MACE-MPA-0 (machine-learned potential) gives vanadium diboride (R-3m) (same cell size and shape as CrB2) (remark: without LO-TO splitting) a highest Γ-point phonon frequency of 984 cm⁻¹.
PET-OMAD-S (machine-learned potential) predicts that InGa2Sb3 (Cmc21) has an incompressibility of 45 GPa.
HISS predicts that Pb2CaMoO6 (C2/m) (same cell size and shape as Ba2CaMoO6) has a min. optical phonon freq. at Γ (imag. as negative) of -79.45 cm⁻¹.
SevenNet-l3i5 (machine-learned potential) predicts that lithium platinate (C2/m) has an incompressibility of 97 GPa.
GGA-PBEsol predicts that FeGa2Te4 (P-42m) (-1.2% axial strain in the [001] direction) (remark: not the ground state) has a cell volume per atom of 29 Å³ per atom.
r2SCAN+D3(BJ) gives N2Se3O (Cc) a ΔH_f of 0.4 eV per atom.
HSE predicts that SnGe3Se3Te (Pm) has a calculated VBM–CBM gap of 1.0 eV.
HSE06+BSE predicts that Rb2CaCl4 (I4/mmm) has a binding energy E_bind of the lowest momentum-direct exciton of 1.045 eV, a lowest dipole-allowed exciton energy of 5.259 eV and a real part of the complex refractive index at 589 nm with excitonic effects of 1.713.
r²SCAN gives Nb5AlC2 (P-6m2) a ΔH_f of -0.5 eV per atom.
r²SCAN gives Tl2PdHgF6 (C2/m) (remark: doubtful: two programs disagree under PBEsol) a calculated VBM–CBM gap of 1.7 eV.
HSE predicts that ZrTa2Rh9 (P-3m1) (remark: without LO-TO splitting) has a highest Γ-point phonon frequency of 263 cm⁻¹.
HSE12s gives YPd6Zn (P4/mmm) a calculated VBM–CBM gap of 0.0 eV.